DFT results

With r2SCAN, we obtain for Ca3Ge5 (space group P-62m) a wavelength of the reflectance dip of 700 nm and a R at the reflectance dip of 43 %.

With r2SCAN, we obtain for ScRhSi (scandium rhodium silicide) (space group Pnma) a wavelength of the reflectance dip of 610 nm and a R at the reflectance dip of 46 %.

Calculations on intermetallic LaPd2ZnAl (space group P4/nmm) with r2SCAN yield a wavelength of the reflectance dip of 420 nm and a R at the reflectance dip of 37 %.

Calculations on La2Ag4Zn3Al (space group P-4m2) with r2SCAN yield a wavelength of the reflectance dip of 390 nm and a R at the reflectance dip of 34 %.

With r2SCAN+rVV10, we obtain for Y4AsPTe2 (space group P2/m) a wavelength of the reflectance dip of 700 nm and a R at the reflectance dip of 21 %.

With r2SCAN, we obtain for intermetallic HfPtCuZn (space group F-43m) a wavelength of the reflectance dip of 490 nm and a R at the reflectance dip of 27 %.

With r2SCAN, we obtain for Mg2Ir3Ge2 (space group R-3m) a wavelength of the reflectance dip of 730 nm and a R at the reflectance dip of 48 %.

Calculations on HoMoC2 (holmium molybdenum carbide) (space group Pnma) with r2SCAN yield a wavelength of the reflectance dip of 490 nm and a R at the reflectance dip of 45 %.

With r2SCAN, we obtain for Hf2Mo (space group I4/mmm) a wavelength of the reflectance dip of 550 nm and a R at the reflectance dip of 43 %.

Calculations on intermetallic Ba2Bi3 (space group P4/mbm) with r2SCAN+rVV10 yield a wavelength of the reflectance dip of 480 nm and a R at the reflectance dip of 41 %.

Calculations on NbIrB3 (niobium iridium boride) (space group Cmcm) with r2SCAN yield a wavelength of the reflectance dip of 550 nm and a R at the reflectance dip of 51 %.

With r2SCAN, we obtain for MgCu6Si2 (magnesium copper silicide) (space group P4/mmm) a wavelength of the reflectance dip of 400 nm and a R at the reflectance dip of 51 %.

With r2SCAN, we obtain for intermetallic NbMnPd6 (space group P4/mmm) a wavelength of the reflectance dip of 420 nm and a R at the reflectance dip of 61 %.

With r2SCAN, we obtain for HfPd7As2 (space group I4/mmm) a wavelength of the reflectance dip of 530 nm and a R at the reflectance dip of 53 %.

Calculations on Hf2MnRh (space group P4/mmm) with r2SCAN yield a wavelength of the reflectance dip of 630 nm and a R at the reflectance dip of 50 %.

With r2SCAN, we obtain for intermetallic La3PtCu2In3 (space group P-62m) a wavelength of the reflectance dip of 740 nm and a R at the reflectance dip of 52 %.

Calculations on intermetallic Ba5Zn3 (space group P4/mmm) with r2SCAN+rVV10 yield a wavelength of the reflectance dip of 600 nm and a R at the reflectance dip of 51 %.

With r2SCAN, we obtain for Zr6Sb2P (space group P-62m) a wavelength of the reflectance dip of 420 nm and a R at the reflectance dip of 38 %.

With r2SCAN, we obtain for MgRuSi (magnesium ruthenium silicide) (space group I4mm) a wavelength of the reflectance dip of 540 nm and a R at the reflectance dip of 45 %.

With r2SCAN, we obtain for intermetallic Sc6Pt13In4 (space group Im-3m) a wavelength of the reflectance dip of 410 nm and a R at the reflectance dip of 48 %.

With r2SCAN, we obtain for HfTaC (hafnium tantalum carbide) (space group P3m1) a wavelength of the reflectance dip of 440 nm and a R at the reflectance dip of 40 %.

With r2SCAN, we obtain for Hf4ZrRu5 (space group P4/mmm) a wavelength of the reflectance dip of 440 nm and a R at the reflectance dip of 46 %.

With r2SCAN, we obtain for intermetallic Ca2MgCu4Ga3 (space group P-4m2) a wavelength of the reflectance dip of 400 nm and a R at the reflectance dip of 39 %.

With r2SCAN+rVV10, we obtain for La2AuTe (lanthanum gold telluride) (space group Cmcm) a wavelength of the reflectance dip of 450 nm and a R at the reflectance dip of 22 %.